Simulation summary

- NiPd5As4 (space group C2/m): r²SCAN intensity reflection coefficient at 450 nm 51 %, intensity reflection coefficient at 550 nm 58 %, intensity reflection coefficient at 633 nm 63 %, intensity reflection coefficient at 650 nm 64 %
- AgAu3Si (space group Amm2): r²SCAN intensity reflection coefficient at 450 nm 62 %, intensity reflection coefficient at 550 nm 66 %, intensity reflection coefficient at 633 nm 68 %, intensity reflection coefficient at 650 nm 69 %